First-principles data

r2SCAN+rVV10 gives Br2CeI2 (No. 15) an average QTAIM atomic volume of Ce of 20.0 Å3, an average QTAIM atomic volume of I of 46.8 Å3 and an average QTAIM atomic volume of Br of 41.7 Å3.
r2SCAN meta-GGA predicts that Co2Fe4SiSn (No. 115) has a net spin moment of 1.50 Bohr magnetons per atom.
r2SCAN meta-GGA gives BaNbO2(AsO4) (P21/c) a bulk modulus B0 of 65 GPa.
r2SCAN meta-GGA predicts that BaLaZn4 (P6/mmm) has a formation energy per atom of -0.32 eV atom⁻¹.